Simulation summary

hexagonal Pd$_{6}$Sn$_{2}$Te (space group P$\bar{6}$2m)
functional: DFT (r2SCAN)
ε$_{2}$^inter(0.5 eV): 72
ε$_{2}$^inter(0.75 eV): 54
ε$_{2}$^inter(1 eV): 30
ε$_{2}$^inter(1.25 eV): 24
ε$_{2}$^inter(1.5 eV): 23
ε$_{2}$^inter(2 eV): 15

cubic NiIrZnGa (space group F$\bar{4}$3m)
functional: DFT (r2SCAN)
ε$_{2}$^inter(0.5 eV): 46
ε$_{2}$^inter(0.75 eV): 31
ε$_{2}$^inter(1 eV): 22
ε$_{2}$^inter(1.25 eV): 18
ε$_{2}$^inter(1.5 eV): 17
ε$_{2}$^inter(2 eV): 17

orthorhombic Pd$_{8}$AlSb$_{2}$ (space group Immm)
functional: DFT (r2SCAN)
ε$_{2}$^inter(3 eV): 9.1
ε$_{2}$^inter(5 eV): 6.2

WCr4Ga (space group F-43m)
functional: DFT (r2SCAN)
ε$_{2}$^inter(0.5 eV): 29
ε$_{2}$^inter(0.75 eV): 15
ε$_{2}$^inter(1 eV): 27
ε$_{2}$^inter(1.25 eV): 46
ε$_{2}$^inter(1.5 eV): 63
ε$_{2}$^inter(2 eV): 31

tetragonal Ti$_{2}$NbAu (space group P4/mmm)
functional: DFT (r2SCAN)
ε$_{2}$^inter(0.5 eV): 70
ε$_{2}$^inter(0.75 eV): 56
ε$_{2}$^inter(1 eV): 42
ε$_{2}$^inter(1.25 eV): 25
ε$_{2}$^inter(1.5 eV): 29
ε$_{2}$^inter(2 eV): 21

cubic ZrIrPdIn (space group F$\bar{4}$3m)
functional: DFT (r2SCAN)
ε$_{2}$^inter(0.5 eV): 61
ε$_{2}$^inter(0.75 eV): 61
ε$_{2}$^inter(1 eV): 32
ε$_{2}$^inter(1.25 eV): 13
ε$_{2}$^inter(1.5 eV): 8.0
ε$_{2}$^inter(2 eV): 13

orthorhombic WMo$_{5}$ (space group Cmmm)
functional: DFT (r2SCAN)
ε$_{2}$^inter(3 eV): 24
ε$_{2}$^inter(5 eV): 24

monoclinic Ba$_{3}$Zn$_{2}$Ga$_{2}$ (space group C2/m)
functional: DFT (r2SCAN)
ε$_{2}$^inter(0.5 eV): 37
ε$_{2}$^inter(0.75 eV): 34
ε$_{2}$^inter(1 eV): 30
ε$_{2}$^inter(1.25 eV): 26
ε$_{2}$^inter(1.5 eV): 21
ε$_{2}$^inter(2 eV): 11

orthorhombic Sc$_{6}$Ni$_{5}$ (space group Immm)
functional: DFT (r2SCAN)
ε$_{2}$^inter(3 eV): 12
ε$_{2}$^inter(5 eV): 9.4

Ta3Al2C (space group P4132)
functional: DFT (r2SCAN)
ε$_{2}$^inter(3 eV): 17
ε$_{2}$^inter(5 eV): 11

cubic RhIrZn$_{2}$ (space group Fm$\bar{3}$m)
functional: DFT (r2SCAN)
ε$_{2}$^inter(0.5 eV): 26
ε$_{2}$^inter(0.75 eV): 18
ε$_{2}$^inter(1 eV): 9.0
ε$_{2}$^inter(1.25 eV): 6.6
ε$_{2}$^inter(1.5 eV): 6.4
ε$_{2}$^inter(2 eV): 8.8

orthorhombic ScMg$_{5}$Cu$_{6}$ (space group Cmmm)
functional: DFT (r2SCAN)
ε$_{2}$^inter(0.5 eV): 126
ε$_{2}$^inter(0.75 eV): 62
ε$_{2}$^inter(1 eV): 47
ε$_{2}$^inter(1.25 eV): 36
ε$_{2}$^inter(1.5 eV): 24
ε$_{2}$^inter(2 eV): 15

cubic Sc$_{6}$Mg$_{2}$CN (space group Fm$\bar{3}$m)
functional: DFT (r2SCAN)
ε$_{2}$^inter(3 eV): 16
ε$_{2}$^inter(5 eV): 7.1

A-site-ordered perovskite YCu$_{3}$Mn$_{4}$O$_{12}$
functional: r2SCAN+U
ε$_{2}$^inter(0.5 eV): 4.8
ε$_{2}$^inter(0.75 eV): 1.9
ε$_{2}$^inter(1 eV): 2.0
ε$_{2}$^inter(1.25 eV): 2.7
ε$_{2}$^inter(1.5 eV): 3.0
ε$_{2}$^inter(2 eV): 4.3

orthorhombic MgCoGa (space group Imma)
functional: DFT (r2SCAN)
ε$_{2}$^inter(0.5 eV): 18
ε$_{2}$^inter(0.75 eV): 24
ε$_{2}$^inter(1 eV): 41
ε$_{2}$^inter(1.25 eV): 32
ε$_{2}$^inter(1.5 eV): 28
ε$_{2}$^inter(2 eV): 20

monoclinic MgZn$_{5}$Ga$_{6}$ (space group P2/m)
functional: DFT (r2SCAN)
ε$_{2}$^inter(0.5 eV): 121
ε$_{2}$^inter(0.75 eV): 53
ε$_{2}$^inter(1 eV): 44
ε$_{2}$^inter(1.25 eV): 37
ε$_{2}$^inter(1.5 eV): 37
ε$_{2}$^inter(2 eV): 27